First-principles data

Crystal & Symmetry & Case & Theory & Result \\
\hline
AlTaS$_{4}$ & Cmmm, No. 65 & ε_[100] = -2%, uniaxial & revPBE & D(E) averaged from about 0.2 eV below to about 0.2 eV above E$_{F}$ 0.154 states/eV per atom \\
CdSnSi$_{2}$O$_{6}$ & C2/c, No. 15 & (001) in-plane biaxial strain of +1.2% & PBEsol & V/N 13.1 Å3/atom \\